Calculated properties

Calculations on a (11-20)-oriented surface of RuWN2 (ruthenium tungsten nitride) in P3m1, trigonal (7.1 Å thick layer) with LDA yield an E_surf of 1.80 J/m2.
With PBEsol, we obtain for the (100) surface of collapsed tetragonal CaFe2As2 in I4/mmm (5.9 Å film) (remark: doubtful) an E_surf of 1.72 J/m2.
Calculations on a (010)-oriented surface of PbSnTe2 (lead tin telluride) in C2/m, monoclinic (9.2 Å thick layer) with PBE yield an E_surf of 0.20 J/m2.
Calculations on Mg2PCl(11-20) in P3m1, trigonal (5.9 Å thick layer) with SevenNet-l3i5 (machine-learned potential) yield an E_surf of 0.59 J/m2.
Calculations on the (110) surface of zinc-blende GaN in F-43m (6.4 Å film) with r2SCAN (remark: doubtful: it includes the strain energy of another functional's geometry) yield an E_surf of 1.95 J/m2.
Calculations on the (001) surface of rock-salt LiCl in Fm-3m (15.4 Å film) with PW91 (remark: doubtful: it includes the strain energy of another functional's geometry) yield an E_surf of 0.13 J/m2.
With PBEsol, we obtain for a (100)-oriented surface of matlockite (PbFCl) (4.1 Å thick layer) an E_surf of 0.22 J/m2.
With PBEsol, we obtain for orthorhombic magnesium germanium nitride(010) (6.6 Å thick layer) an E_surf of 1.79 J/m2.
Calculations on fluorite-type titanium(II) hydride(111) (12.8 Å thick layer) with r2SCAN (remark: doubtful: it includes the strain energy of another functional's geometry) yield an E_surf of 1.37 J/m2.
Calculations on a (100)-oriented surface of indium monobismuthide (InBi) in P4/nmm, tetragonal (12.2 Å thick layer) with PET-OMAD-S (machine-learned potential) yield an E_surf of 0.43 J/m2.
Calculations on AlBN2(11-20) in R3m, rhombohedral (5.7 Å thick layer) with rSCAN (remark: doubtful: it includes the strain energy of another functional's geometry) yield an E_surf of 0.84 J/m2.
With r2SCAN, we obtain for δ-H4NBr(110) (14.0 Å thick layer) an E_surf of 0.21 J/m2.
Calculations on cristobalite silicon(IV) oxide(100) in P41212, tetragonal (5.0 Å thick layer) with PBEsol yield an E_surf of 0.66 J/m2. When SiO2 (phase not stated) is measured, the mean surface energy is 0.287 J/m².
With r²SCAN+rVV10, we obtain for L21 AuAgZn2(110) (8.8 Å thick layer) (remark: doubtful: it includes the strain energy of another functional's geometry) an E_surf of 1.13 J/m2.
With SevenNet-l3i5 (machine-learned potential), we obtain for rocksalt stannous selenide(110) in Fm-3m, cubic (8.4 Å thick layer) an E_surf of 0.17 J/m2.
Calculations on rutile magnesium difluoride(110) in P42/mnm, tetragonal (9.8 Å thick layer) with PBEsol yield an E_surf of 0.70 J/m2.
With MACE-MPA-0 (machine-learned potential), we obtain for the (100) surface of CuBiOTe in P4/nmm (8.1 Å film) an E_surf of 0.26 J/m2.
Calculations on Rb4HCl3(110) in P4/mmm, tetragonal (9.7 Å thick layer) with PBEsol yield an E_surf of 0.11 J/m2.
With LDA, we obtain for a (11-20)-oriented surface of ScInN2 (scandium indium nitride) in R-3m, rhombohedral (8.2 Å thick layer) (remark: doubtful: it includes the strain energy of another functional's geometry) an E_surf of 2.48 J/m2.
With Buckingham (force field), we obtain for a (100)-oriented surface of anatase (titanium(IV) oxide) (7.5 Å thick layer) an E_surf of 1.67 J/m2. As measured, TiO2 (anatase, I41/amd) has a mean surface energy of 0.7 J/m².
With PET-MAD-S 1.6 (machine-learned potential), we obtain for wurtzite indium monophosphide(10-10) (14.6 Å thick layer) an E_surf of 0.63 J/m2. Experimentally, InP (F-43m) has a surface energy of 0.86 J/m² ((110) face, fracture surface energy).
Calculations on Ga2GeSiO7(010) in Cm, monoclinic (8.1 Å thick layer) with r²SCAN+D3(BJ) yield an E_surf of 1.65 J/m2.
With r2SCAN, we obtain for pyrite-type CdSe2(001) (13.5 Å thick layer) (remark: doubtful: it includes the strain energy of another functional's geometry) an E_surf of 0.29 J/m2.
Calculations on FeB-type YNi(010) (8.1 Å thick layer) with PBE yield an E_surf of 1.54 J/m2.
With r2SCAN, we obtain for B2NP(11-20) in P3m1, trigonal (10.1 Å thick layer) (remark: doubtful: it includes the strain energy of another functional's geometry) an E_surf of -0.15 J/m2.
With PBE+rVV10L, we obtain for a (001)-oriented surface of ZnSb2 (zinc antimonide) in Pa-3, cubic (16.4 Å thick layer) (remark: doubtful: it includes the strain energy of another functional's geometry) an E_surf of 0.34 J/m2.
Calculations on rocksalt titanium(III) nitride(001) (10.6 Å thick layer) with PBE yield an E_surf of 1.21 J/m2.
Calculations on the (001) surface of rock-salt NaBr in Fm-3m (11.9 Å film) with PBE (remark: doubtful: it includes the strain energy of another functional's geometry) yield an E_surf of 0.10 J/m2. Experimentally, it has a surface energy of 0.178 J/m² ((001) face, extrapolated to 0 K, cleavage or contact angle).
Calculations on C49 hafnium disilicide(001) in Cmcm, orthorhombic (9.1 Å thick layer) with PBEsol yield an E_surf of 1.72 J/m2.
Calculations on the (110) surface of Sc2GaN3 in I4/mmm (8.8 Å film) with r2SCAN (remark: doubtful: it includes the strain energy of another functional's geometry) yield an E_surf of 1.12 J/m2.
Calculations on the (100) surface of TiW2 in Fmmm (4.7 Å film) with EAM (force field) yield an E_surf of 2.46 J/m2.
With rigid-ion Morse (force field), we obtain for the (11-20) surface of Mg3ZnO4 in P3m1 (6.6 Å film) an E_surf of 1.25 J/m2.